First-principles data

formula  symmetry  system  method  remark  result
Mn5Fe3  Cmmm, orthorhombic  Zn(Fe) center (next to 4 Fe and 8 Mn), 1 of 12 replaced  PBEsol  doubtful  substitution energy E_sub 0.31 eV
Mg4RhCu  I422, tetragonal  (100) facet, 12.6 Å thin film  rMS-RPBEl  doubtful: it includes the strain energy of another functional's geometry  surface energy per unit area 1.33 J m-2
Sr4TeS3  Pm-3m, cubic  -  PBEsol+D3(BJ)  -  cell volume per atom 28.1 Å³/atom
BaSr4InAl5  P-6m2, hexagonal  Mg(Al) center (3-fold site), 1 of 20 replaced  HISS  -  DOS near E_F (about ±0.4 eV) 0.477 states/eV per atom